First-principles data

At the EAM (force field) level, the rhombohedral Ta2W2Mo(10-11) surface (space group No. 166) (film thickness 11.3 Å) shows an E_surf of 2.93 J m⁻². According to r2SCAN+D4, the tetragonal MgZn2Te3(100) surface (space group No. 119) (film thickness 6.5 Å) has an E_surf of 0.44 J m⁻². According to SevenNet-0 (machine-learned potential), the trigonal TlMnVCl6(11-20) surface (space group No. 149) (film thickness 12.6 Å) has an E_surf of 0.12 J m⁻². According to r2SCAN+rVV10, the monoclinic Mn2As2O7(110) surface (space group No. 12) (film thickness 10.4 Å) (remark: not the ground state) has an E_surf of 0.65 J m⁻².